With r²SCAN on HSE06 geometries, we obtain for a Sc-on-Y substitution in cubic Y2O3 (No. 206) (charge +1, spin 1/2, on the Y site with 6 O at a mean 2.28 Å, about C1 symmetry, nucleus: Y with 6 O at 2.16 to 2.64 Å, 2.64 Å from the atom with the most spin) a spin density integrated over the atom's Voronoi cell of -0.003 electrons.
Calculations on gaseous Co(CO)(NO)(py) (name: carbonyl(nitrosyl)(pyridine)cobalt) with G0W0@ωB97X-D3(BJ)//ωB97X-D3(BJ) (remark: not checked against measurements; spin-contaminated) yield a vertical ionization energy from occupied level 37 (counted from the HOMO, degenerate levels as one) of 26.3 eV, a vertical ionization energy from occupied level 38 (counted from the HOMO, degenerate levels as one) of 30.3 eV, a vertical ionization energy from occupied level 39 (counted from the HOMO, degenerate levels as one) of 33.1 eV and a vertical ionization energy from occupied level 40 (counted from the HOMO, degenerate levels as one) of 34.0 eV.
With PBEsol on HSE06 geometries, we obtain for a Sc-on-Si substitution next to a Mg-on-Si substitution in 4H-SiC (4H polytype, charge 0, spin 3/2, on the hexagonal site of Si and the quasi-cubic site of Si, about Cs symmetry, nucleus: Sc with 4 C at 2.10 to 2.15 Å, part of the defect, 2.1 Å from the atom with the most spin) (remark: not checked against measurements; the ground state is unsure) a ⁴⁵Sc quadrupolar coupling constant CQ of 8.53 MHz.
With HSE06 hybrid DFT, we obtain for Te on Si's site next to interstitial N in diamond cubic Si (Fd-3m) (in its lowest form at each charge) a formation energy relative to the unstrained crystal at -1.5% hydrostatic volume strain, charge +1, Fermi energy at the valence band edge of 202 meV, a formation energy relative to the unstrained crystal at +1.5% hydrostatic volume strain, charge +1, Fermi energy at the valence band edge of -197 meV, a strain-induced change in formation energy of the defect in charge state +1 with the Fermi level at the valence band maximum, most favourable orientation, (001) biaxial strain of -2% of 318 meV, a strain-induced change in formation energy of the defect in charge state +1 with the Fermi level at the valence band maximum, most favourable orientation, (001) biaxial strain of +2% of -234 meV, a formation enthalpy change of the defect in charge state +1 with uniaxial loading along [110] to -1% strain, preferred orientation, Fermi energy at the valence-band edge of 93 meV and a formation enthalpy change of the defect in charge state +1 with uniaxial loading along [110] to +1% strain, preferred orientation, Fermi energy at the valence-band edge of -110 meV.
With transition-state theory with Eckart tunneling on PW6B95-D3(BJ)//ωB97X-D3(BJ) (ωB97X-V for some structures), we obtain for the gas-phase reaction MoO2Br2 + Si(OH)3(Si(OH)3) → MoO2(Si(OH)3)Br + SiBr(OH)3 (second reactant: a molecular model of an oxygen vacancy, which is an Si-Si bond; surface modeled: silica) (remark: not checked against measurements; another of the model's groups binds in the highest saddle, which may lie too low; a far lower saddle may exist; another path may be far faster) a decadic logarithm of the reaction rate constant in cm³ per molecule per second at 100 °C in the high-pressure limit of -27.7, a decadic logarithm of the reaction rate constant in cm³ per molecule per second at 200 °C in the high-pressure limit of -25.5, a decadic logarithm of the reaction rate constant in cm³ per molecule per second at 300 °C in the high-pressure limit of -24.1 and a decadic logarithm of the reaction rate constant in cm³ per molecule per second at 400 °C in the high-pressure limit of -23.0.
Calculations on a Ga atom (neighbours O at 1.88, 1.90, 1.94, 1.95 and 1.96 Å; nearest metal Ga at 2.91 Å; 2.62 Å from the defect) at interstitial H (charge +1; as a hydroxyl; nearest metals Ga at 2.3 Å, Ga at 2.5 Å, Ga at 2.6 Å, Ga at 2.7 Å and Ga at 2.9 Å) in amorphous InGaO_x (In/Ga = 1/5) with LAK on r²SCAN geometries (remark: such values missed their lab check; a learned potential made the glass) yield a ⁷¹Ga NMR quadrupolar coupling parameter C_Q of 20.4 MHz and an EFG asymmetry parameter η of 0.35.
Calculations on the etch step (*Ge)2(*GeCl)GeCl + H2O(g) + H2O(g) → (*Ge)2(*GeCl)Ge(OH) + HCl(g) + H2O(g) (H2O replacing Cl, with a second H2O as the proton's relay) on Ge(100)-(2×1), with one Cl on each dimer atom (1.28 nm² cell) with HSE06-D3(BJ)//r²SCAN+rVV10 with a ωB97M-V cluster correction (remark: r2SCAN+rVV10 missed its lab check on barriers; a higher saddle may lie on the way; a lower path may exist; the saddle may be that of another motion) yield a reverse barrier from the adsorbed products of 0.18 eV.
With RPBE, we obtain for diffusion of the interstitial Cu along the Σ3 (111)[1-10] symmetric tilt grain boundary in rock-salt TiN (remark: not checked against measurements) a [1-10] migration barrier of 0.58 eV, a [11-2] migration barrier of 0.58 eV, a lowest-direction migration energy relative to bulk of -0.50 eV and a migration barrier in the easiest direction minus the bulk's, plus the segregation energy of -0.63 eV.
Calculations on atomic F on the Si-terminated hexagonal MoSi2(10-11) surface (F at 1.4 at./nm², strongest binding site) with rev-vdW-DF2 yield a lowest of the three vibrational frequencies of F (host atoms fixed) of 103 cm⁻¹, a middle of three vibrational eigenfrequencies with only the F atom free to move of 161 cm⁻¹ and a frequency ν of the stiffest of the three localized F modes with the host held fixed of 584 cm⁻¹.
With HSE06 on r²SCAN geometries, we obtain for a Ga atom (bonded to 5 O; 3.37 Å from the defect) at an O vacancy (charge 0; the missing O was bonded to 1 Ga and 3 Zn; nearest metals Zn at 1.6 Å, Ga at 1.6 Å, Zn at 1.8 Å, Ga at 3.0 Å and Zn at 3.0 Å) in amorphous GaZnO_x (Ga/Zn = 1/1) (remark: such values missed their lab check; a learned potential made the glass) a ⁷¹Ga NMR quadrupolar coupling parameter C_Q of 11.3 MHz.
Calculations on a Sn-on-Ir substitution in tetragonal Ir1 O2 (No. 136) with optB86b-vdW on r²SCAN geometries (remark: not checked against measurements) yield a heat of solution of tin (references: bulk Sn and bulk Ir) of -1.92 eV.
With r²SCAN+rVV10, we obtain for the reaction Si-N + CH3OH → Si-OCH3 + H-N of one molecule with one Si-N bond in amorphous SiOCN with 11 at.% H (Si40O40N18C10H14 model) (at one 1.74 Å bond picked as typical, with the attacked Si bonded to 2 O and 2 N, and the leaving N to 3 Si at angles of 107° and 124° to the bond, before the molecule comes) (remark: the glass is a bond-switching model) a Bader charge on the attacked Si atom of 3.18 e and a QTAIM charge of the leaving N atom of -2.32 e.
With r2SCAN meta-GGA, we obtain for an O atom (bonded to 1 In and 3 Zn; 3.04 Å from the defect) at an O vacancy with one H 2.9 Å away (charge -1; as H on metal; the missing O was bonded to 4 Zn; the metals nearest to the vacant site are Zn at 1.1 Å, Zn at 1.6 Å, Zn at 2.2 Å, Zn at 3.2 Å and Zn at 3.3 Å) in amorphous indium gallium zinc oxide with an atomic ratio of In:Ga:Zn = 1:1:4 (remark: not checked against measurements; a learned potential made the glass; metals trap two of the electrons, and in HSE06 such forms are almost never as stable as charge +1; includes a lasting rearrangement of the glass; without the cell's charged background, about 0.2 eV higher per unit of positive charge; with the core hole its sign may differ) an O 1s BE shift (initial state only) vs. mean O BE of the defect-free film of -0.15 eV and an initial-state O 1s core-level binding energy shift relative to the same atom in the defect-free structure of 0.00 eV.
Calculations on a regular Ge-Ge bond with added 2 H near the interface of GeO2 on Ge(001) (model 2) (0.0 Å into the Ge from interface 1) with r2SCAN meta-GGA (remark: one site in one model; the defect moves or rebonds away from this site; this method missed its lab check) yield an equilibrium O-H bond length, charge state 0 of 0.980 Å, a harmonic wavenumber of the O-H stretching vibration for charge state 0 of 3430 cm⁻¹, an anharmonically corrected O-H stretching frequency, q = 0 of 3154 cm⁻¹, a harmonic ω(O-D) at charge state 0 of 2497 cm⁻¹ and an anharmonically corrected O-D stretch wavenumber for charge state 0 of 2352 cm⁻¹.
With LAK on r²SCAN geometries, we obtain for a Ga atom (with a share of the trapped electrons; neighbours O at 1.96, 2.04, 2.07 and 2.17 Å; nearest metal Ga at 2.87 Å; 1.81 Å from the defect) at an O vacancy holding one H (charge -1; as H on metal; the missing O was bonded to 1 In and 2 Ga; nearest metals In at 1.8 Å, Ga at 1.8 Å, Ga at 2.4 Å, Ga at 3.2 Å and Ga at 3.3 Å) in amorphous indium gallium zinc oxide with an atomic ratio of In:Ga:Zn = 1:4:1 (remark: such values missed their lab check; a learned potential made the glass; metals trap two of the electrons, and in HSE06 such forms are almost never as stable as charge +1) a ⁷¹Ga NMR quadrupolar coupling parameter C_Q of -9.1 MHz and an EFG asymmetry parameter η of 0.47.
Calculations on an individual titanium adatom on the surface of monolayer 1T-ZrS2 with DFT (PBEsol) (remark: the same calculation in r2SCAN+rVV10 missed its lab check on metal adatoms) yield an energy change on adsorbing an isolated atom on the surface (negative if bound) of -5.810 eV.
With G₀W₀@r²SCAN + r²SCAN relaxation energies, we obtain for a Mn-on-Nb substitution in ferroelectric LiNbO3 (remark: less sure for a partly filled d or f shell; a charge may not be stable; the host's gap is unsure; a doubtful quasiparticle; not converged with the cell's size; not checked against measurements) a transition level ε(2+/+) measured from the VBM of 1.07 eV.
With ωB97M-V//ωB97X-D3(BJ), we obtain for the product complex (PC) for the ligand exchange BBr3(g) + AlI3(g) → BBr2I(g) + AlBrI2(g) (in the singlet electronic state) (remark: not checked against measurements) a H_rel (298 K, separated reactants as zero) of -26.9 kJ/mol.
Calculations on an O atom (neighbours Ga at 1.91 Å (which has 4 O), Ga at 1.97 Å (5 O), In at 2.23 Å (5 O), In at 2.26 Å (5 O); 2.9 Å from the defect) at an O vacancy (charge +2; the missing O was bonded to 2 In and 1 Ga; nearest metals Ga at 1.8 Å, In at 2.5 Å, In at 2.6 Å, In at 2.9 Å and In at 3.4 Å) in amorphous InGaO_x (In/Ga = 2/1) with LAK with a full core hole on r²SCAN geometries (remark: such values missed their lab check; a learned potential made the glass; includes a lasting rearrangement of the glass) yield a defect-induced shift of the same atom's O K-edge onset of -0.26 eV and an O K-edge absorption centroid shift relative to the same atom without the defect of 0.18 eV.
Calculations on the reaction H2* → 2 H* on Ni-terminated δ-Ni2Si(100) (axes b < a < c) precovered with 5.7 Cl per nm² (slab area 1.05 × 10⁻¹⁴ cm² per cell) with rev-vdW-DF2 (remark: this method missed its lab check on clean surfaces' barriers; the barrier may be too high, as the path starts above the reactants' lowest state) yield an ETS − EIS, with the adsorbed reactant as initial state of 0.44 eV, a transition-state energy relative to the separately adsorbed products of 0.45 eV, a transition-state energy relative to the gas-phase reactant of -0.10 eV and a change in apparent activation energy relative to the clean surface, both measured from the gas phase of 0.04 eV.
Calculations on the transition state of the gas-phase protolysis MoF5 + HCOOH → Mo(HCOO)F4 + HF (doublet path) with ωB97X-D3(BJ) yield a length of the breaking Mo–F bond of 3.05 Å, a Mayer bond order of the breaking Mo–F bond of 0.11, a length of the breaking H–O bond of 1.89 Å, a Mayer bond order of the breaking H–O bond of 0.00, a forming Mo–O bond length of 2.07 Å and a Mayer bond index for the forming Mo-O bond of 1.00.
Calculations on the reaction AlCl3 → AlCl2* + Cl* (dissociative adsorption) on bare Cu(111) (0.88 nm² cell) with r²SCAN+rVV10 (remark: the saddle covers only part of the step) yield a zero-point energy correction to the activation energy from the adsorbed state of -0.01 eV and a zero-point correction to ETS, with the separated reactants as the zero of energy of -0.01 eV.
With r2SCAN meta-GGA, we obtain for La at the Cu(111)/bcc Ta(110) coincidence interface (Γ = 1/0.78 atoms/nm², 14:10 interface supercell, twisted by 10.2°, Ta lattice strained 3.1% and -2.7%) (remark: this method missed its lab check; an idealized interface, with no sites tried inside the Ta; the conductor would break within itself first) a change in Griffith work of interfacial separation per solute atom (Rice-Wang, negative if embrittling), solute on the tantalum fracture surface of -2.30 eV and a Δ(2γ_int), solute on the Ta fracture surface of -0.48 J/m².
Calculations on solid Mg2(C10H18N2P)4 (C10H18N2P has SMILES CC(C)(C)c1n[n-]c(C(C)(C)C)p1) (P21/c molecular crystal, primitive cell of 2 formula units, disorder represented by an ordered model) with rev-vdW-DF2 yield a volumetric mass density of 1.163 g/cm^3 and a unique-axis lattice constant of 12.912 Å.